DFT-r2SCAN predicts that BaAuGa2Sn [Imm2] has an electrons per atom (filled shells, Ga 4p) of 2.3, a band centre from the Fermi level (filled shells, Ga 4p) of -3.00 eV, an electrons per atom (filled shells, Sn 5s) of 1.4, a band centre from the Fermi level (filled shells, Sn 5s) of -7.28 eV, an electrons per atom (filled shells, Sn 5p) of 2.9 and a band centre from the Fermi level (filled shells, Sn 5p) of -3.03 eV.
DFT-r2SCAN gives La6Ir3Te [P2_1/m] an electrons per atom (filled shells, La 5d) of 2.1, a band centre from the Fermi level (filled shells, La 5d) of -2.35 eV, an electrons per atom (filled shells, La 4f) of 0.2, a band centre from the Fermi level (filled shells, La 4f) of -2.39 eV, an electrons per atom (filled shells, Ir 5d) of 8.0 and a band centre from the Fermi level (filled shells, Ir 5d) of -2.76 eV.
r2SCAN+rVV10 predicts that LaIn2AlSe6 [C2/c] has an electrons per atom (filled shells, La 5d) of 1.7, an electrons per atom (filled shells, La 4f) of 0.2, a band centre from the valence band top (filled shells, La 4f) of -1.40 eV, an electrons per atom (filled shells, In 5s) of 1.0, a band centre from the valence band top (filled shells, In 5s) of -6.02 eV and an electrons per atom (filled shells, In 5p) of 1.5.
r2SCAN+rVV10 gives CH2HgN5 [P21/c] an electrons per atom (filled shells, H 1s) of 0.5 and a band centre from the valence band top (filled shells, H 1s) of -7.90 eV.
r2SCAN+rVV10 gives C12H14O4S [P2_1] an electrons per atom (filled shells, S 3p) of 1.7 and a band centre from the valence band top (filled shells, S 3p) of -6.20 eV.
r2SCAN+rVV10 gives Rb8As2Se [Immm] an electrons per atom (filled shells, Rb 4p) of 6.0, a band centre from the valence band top (filled shells, Rb 4p) of -12.49 eV, an electrons per atom (filled shells, As 4s) of 1.8, a band centre from the valence band top (filled shells, As 4s) of -8.41 eV, an electrons per atom (filled shells, As 4p) of 4.8 and a band centre from the valence band top (filled shells, As 4p) of -0.37 eV.
DFT-r2SCAN predicts that ScHf3Ti2 [P-62m] has an electrons per atom (filled shells, Sc 3d) of 1.9, a band centre from the Fermi level (filled shells, Sc 3d) of -1.29 eV, an electrons per atom (filled shells, Hf 5d) of 3.2, a band centre from the Fermi level (filled shells, Hf 5d) of -1.52 eV, an electrons per atom (filled shells, Ti 3d) of 2.8 and a band centre from the Fermi level (filled shells, Ti 3d) of -1.11 eV.
r2SCAN+rVV10 predicts that C7H14ClN10O6Sm [P-1] has an electrons per atom (filled shells, Sm 5d) of 1.2, a band centre from the valence band top (filled shells, Sm 5d) of -3.94 eV, an electrons per atom (filled shells, C 2p) of 2.3, a band centre from the valence band top (filled shells, C 2p) of -5.90 eV, an electrons per atom (filled shells, O 2p) of 4.7 and a band centre from the valence band top (filled shells, O 2p) of -3.66 eV.
DFT-r2SCAN predicts that ZnS [P3m1] has an electrons per atom (filled shells, Zn 3d) of 10, a band centre from the valence band top (filled shells, Zn 3d) of -6.13 eV, an electrons per atom (filled shells, S 3p) of 5.2 and a band centre from the valence band top (filled shells, S 3p) of -2.62 eV.
r2SCAN+rVV10 predicts that alpha-(O2)AuF6 has an electrons per atom (filled shells, Au 5d) of 7.9, a band centre from the valence band top (filled shells, Au 5d) of -5.27 eV, an electrons per atom (filled shells, O 2p) of 3.3, a band centre from the valence band top (filled shells, O 2p) of -7.23 eV, an electrons per atom (filled shells, F 2p) of 5.5 and a band centre from the valence band top (filled shells, F 2p) of -2.23 eV.
DFT-r2SCAN predicts that Ca2GaSi3 [Imm2] has an electrons per atom (filled shells, Ga 4s) of 1.1, a band centre from the Fermi level (filled shells, Ga 4s) of -7.66 eV, an electrons per atom (filled shells, Ga 4p) of 2.7, a band centre from the Fermi level (filled shells, Ga 4p) of -3.30 eV, an electrons per atom (filled shells, Si 3p) of 3.3 and a band centre from the Fermi level (filled shells, Si 3p) of -3.45 eV.
DFT-r2SCAN predicts that SrAgGa2Sn [Imm2] has an electrons per atom (filled shells, Sn 5s) of 1.4, a band centre from the Fermi level (filled shells, Sn 5s) of -7.74 eV, an electrons per atom (filled shells, Sn 5p) of 3.2 and a band centre from the Fermi level (filled shells, Sn 5p) of -2.77 eV.